Calculated properties

gaseous TaF5, 10 Pa diluted in 100 Pa N₂; ωB97M(2)//PBE0-D3(BJ) (remark: not checked against measurements); log10 of the equilibrium fraction of formula units that are monomers (100 °C) -2.1; log10 of the equilibrium fraction of formula units that are monomers (200 °C) -0.1; log10 of the equilibrium fraction of formula units that are monomers (300 °C) 0.0; log10 of the equilibrium fraction of formula units that are monomers (400 °C) 0.0
anatase TiO2 with 1 Ba for Ti and 1 O vacancy in 16 formula units, lowest arrangement found, stress-free, space group Pm, the ideal anatase cell's axes a ≤ b; LDA (remark: not checked against measurements; the anatase cell is partly reconstructed; functionals disagree on whether it's polar; includes local shifts around the defects); mean polar displacement of Ti along a 0.000 Å; mean polar displacement of Ti along b 0.042 Å; mean polar displacement of Ti along c 0.041 Å
gas-phase dissociative electron attachment e⁻ + ZrMe2 → ZrMe⁻ + CH3; ωB97M-V//ωB97X-D3(BJ) (remark: not checked against measurements; a ground state's spin is unsure); thermochemical threshold energy at 0 K 2.30 eV
α-GeTe [R3m], fluorine substituting for tellurium; r2SCAN+rVV10; Bader charge of the F atom (defect charge +1) -0.77 e; Bader charge of the F atom (defect charge -1) -0.79 e